Formula, Case, Method, Remark, Result
CH2C adsorbed on Mo(110), -, rev-vdW-DF2, "some starts fell apart, so it may be short-lived", "Bader net charge Q_ads -1.09 e; adsorbate-induced work function change, one adsorbate per 1.12 nm² -0.13 eV; ω_max of the adsorbate (harmonic) 2984 1/cm"
"SiH₂Cl₂ adsorbed on CH₃-terminated Si(111), with one CH₃ on each top Si atom", "coverage 0.87 per nm², intact", r2SCAN+rVV10, -, sum of the net atomic Bader charges over the adsorbate 0.00 e; vacuum level shift ΔE_vac due to adsorption -0.11 eV
Ru(PhEt)(chd) adsorbed on Ru(0001) precovered with 10.1 H per nm², "1.59 nm² cell, PhEt: ethylbenzene, chd: 1,3-cyclohexadiene", rev-vdW-DF2, the search may have missed a lower arrangement of the layer, Bader net charge Q_ads -0.03 e; adsorption-induced work function change -1.29 eV; ω_max of the adsorbate (harmonic) 3081 1/cm
"SiMe3Cl adsorbed on fluorinated bixbyite Y2O3(111), with 3.1 bridging F per nm²", "coverage 0.52 per nm², intact", r2SCAN+rVV10, "at best metastable, as a reacted form is lower in r2SCAN+rVV10", sum of the net atomic Bader charges over the adsorbate -0.01 e; vacuum level shift ΔE_vac due to adsorption -0.52 eV
Si₃H₈ adsorbed on the Si-terminated CoSi₂(111) surface precovered with 16.1 Si atoms/nm², 1.12 nm² cell, rev-vdW-DF2, -, Bader net charge Q_ads -0.06 e; adsorption-induced work function change -0.08 eV; ω_max of the adsorbate (harmonic) 2143 1/cm
SiHOC(CH3)(CHC(CH3)(O)) adsorbed on Ir(111), -, rev-vdW-DF2, -, "Bader net charge Q_ads 0.60 e; adsorbate-induced work function change, one adsorbate per 1.03 nm² -0.96 eV; ω_max of the adsorbate (harmonic) 3052 1/cm"
Co(CH3CH(CH3)NCHCNCH(CH3)CH3) adsorbed on Co/Si-terminated CoSi(100) precovered with 12.8 Si per nm², 1.56 nm² cell, rev-vdW-DF2, -, Bader net charge Q_ads -1.32 e; adsorption-induced work function change -0.81 eV; ω_max of the adsorbate (harmonic) 3060 1/cm
"CH₃C(CH₂)NC(CH₃)NC(CH₂)CH₂ adsorption on Ni-terminated δ-Ni₂Si(100), axes ordered b < a < c", -, rev-vdW-DF2, -, "Bader net charge Q_ads -1.03 e; adsorbate-induced work function change, one adsorbate per 1.57 nm² -0.94 eV; ω_max of the adsorbate (harmonic) 3123 1/cm"
SiH₄ adsorbed on OH-terminated amorphous SiO₂ (4.1 OH nm⁻²), "coverage 0.69 per nm², intact", r2SCAN+rVV10, "one small patch, and a learned potential made the glass; the surface is metastable, as it has a lower form", sum of the net atomic Bader charges over the adsorbate 0.01 e; vacuum level shift ΔE_vac due to adsorption -0.01 eV
W(N(CH3)2) adsorbed on Si-terminated tetragonal WSi2(112), -, rev-vdW-DF2, -, "Bader net charge Q_ads 0.24 e; adsorbate-induced work function change, one adsorbate per 1.24 nm² -0.81 eV; ω_max of the adsorbate (harmonic) 3022 1/cm"
OH adsorbate on the clean (111) surface of palladium, "coverage 0.95 per nm², intact", r2SCAN+rVV10, -, sum of the net atomic Bader charges over the adsorbate -0.48 e; work function change upon adsorption -0.38 eV; unsigned net spin moment of the adsorbate by Hirshfeld population analysis 0.00 μ_B
ZnMe2 adsorbed on bare bixbyite In2O3(111), "coverage 0.56 per nm², intact", r2SCAN+rVV10, "at best metastable, as a reacted form is lower in r2SCAN+rVV10", sum of the net atomic Bader charges over the adsorbate 0.00 e; vacuum level shift ΔE_vac due to adsorption 0.10 eV